DFT results

crystal; symmetry; case; functional; remark; workfunction [eV]
Sc₂HfPd₃Ge₃ (110); Amm2; 3.7 Å thin film; r²SCAN; -; 3.9
TaFe4Al3; P4/mmm; (110) surface, 10.3 Å film; r²SCAN; doubtful; 4.7
ScHfCuGa (110); F-43m; 9.2 Å thin film; r²SCAN; -; 4.1
CoPd3Ni4; I4/mmm; (100) surface, 9.2 Å film; r²SCAN; -; 4.8
U₂TlSe₆ (100); Immm; 5.9 Å thin film; PBEsol; -; 4.0
NbVMo₂ (110); Fm-3m; 8.8 Å thin film; WC; -; 4.2
B19 MoRh; Pmma; (001) surface, 9.6 Å film; r²SCAN; -; 4.8
MgLa2Y; P4mm; (110) surface, 5.2 Å film; r²SCAN; -; 2.9
PtNi₂Ga (100); I-4m2; 5.6 Å thin film; LDA; -; 5.2
SrAgZn2In; Imm2; (100) surface, 4.3 Å film; r²SCAN; -; 3.4
Pt2SnBi; P-6m2; (11-20) surface, 10.6 Å film; r²SCAN; -; 4.5
MgRuRhSi (110); F-43m; 10.5 Å thin film; BEEF-vdW; -; 4.5